Computed values

* intermetallic HfRu4Al3 in Pmmm, #47: r2SCAN mean Bader basin volume (Hf) 11.6 Å³, mean Bader basin volume (Ru) 21.2 Å³, mean Bader basin volume (Al) 5.7 Å³
* CrAlGe (chromium aluminum germanide) in Fdd2, #43: r2SCAN mean Bader basin volume (Cr) 13.6 Å³, mean Bader basin volume (Al) 9.9 Å³, mean Bader basin volume (Ge) 20.6 Å³
* nickelpicromerite (K2Ni(SO4)2·6H2O): r2SCAN+U mean Bader basin volume (K) 20.7 Å³, mean Bader basin volume (Ni) 9.0 Å³, mean Bader basin volume (H) 1.7 Å³, mean Bader basin volume (S) 3.6 Å³, mean Bader basin volume (O) 17.1 Å³
* Ag2Hg2I3 (silver mercury iodide) in C2/m, #12: r2SCAN+rVV10 mean Bader basin volume (Ag) 21.7 Å³, mean Bader basin volume (Hg) 34.6 Å³, mean Bader basin volume (I) 43.9 Å³
* CuP2Se in Pbca: r2SCAN+rVV10 mean Bader basin volume (Cu) 13.7 Å³, mean Bader basin volume (P) 17.0 Å³, mean Bader basin volume (Se) 27.9 Å³
* BaLaAgTe3 (barium lanthanum silver telluride) in Cmcm, #63: r2SCAN+rVV10 mean Bader basin volume (Ag) 23.1 Å³, mean Bader basin volume (Ba) 28.9 Å³, mean Bader basin volume (La) 23.0 Å³, mean Bader basin volume (Te) 43.3 Å³
* KPtCl6 (potassium platinum chloride) in C2/c, #15: r2SCAN+rVV10 mean Bader basin volume (K) 20.6 Å³, mean Bader basin volume (Pt) 14.0 Å³, mean Bader basin volume (Cl) 25.9 Å³
* intermetallic TiTaWIr in F-43m, #216: r2SCAN mean Bader basin volume (Ti) 9.1 Å³, mean Bader basin volume (Ta) 13.4 Å³, mean Bader basin volume (W) 18.8 Å³, mean Bader basin volume (Ir) 21.8 Å³
* NaTaVO5 (sodium tantalum vanadium oxide) in C2/c, #15: r2SCAN+U mean Bader basin volume (Na) 8.9 Å³, mean Bader basin volume (Ta) 8.9 Å³, mean Bader basin volume (V) 8.5 Å³, mean Bader basin volume (O) 15.7 Å³
* ScFe22B6 in Fm-3m: r2SCAN mean Bader basin volume (Sc) 9.2 Å³, mean Bader basin volume (Fe) 11.1 Å³, mean Bader basin volume (B) 9.1 Å³
* C20H12FeN8Pd in P-1: r2SCAN+rVV10 mean Bader basin volume (Fe) 7.5 Å³, mean Bader basin volume (Pd) 20.0 Å³, mean Bader basin volume (C) 10.8 Å³, mean Bader basin volume (N) 14.8 Å³, mean Bader basin volume (H) 6.6 Å³
* intermetallic HfTaW in Imma, #74: r2SCAN mean Bader basin volume (Hf) 15.4 Å³, mean Bader basin volume (Ta) 18.9 Å³, mean Bader basin volume (W) 22.5 Å³
* Cs2Ni3F8 in C2/m: r2SCAN+U mean Bader basin volume (Cs) 36.0 Å³, mean Bader basin volume (Ni) 9.2 Å³, mean Bader basin volume (F) 14.8 Å³
* Cs8BeZr6Br20 (cesium beryllium zirconium bromide) in Fm-3m, #225: r2SCAN+rVV10 mean Bader basin volume (Cs) 40.3 Å³, mean Bader basin volume (Be) 14.9 Å³, mean Bader basin volume (Zr) 15.6 Å³, mean Bader basin volume (Br) 40.5 Å³
* MgCdZn2S4 in I-42m: r2SCAN mean Bader basin volume (Mg) 6.3 Å³, mean Bader basin volume (Cd) 20.1 Å³, mean Bader basin volume (Zn) 13.5 Å³, mean Bader basin volume (S) 30.0 Å³
* ordered W0.5Mo0.5F3 in R-3, #148: r2SCAN+U mean Bader basin volume (W) 13.9 Å³, mean Bader basin volume (Mo) 12.8 Å³, mean Bader basin volume (F) 14.5 Å³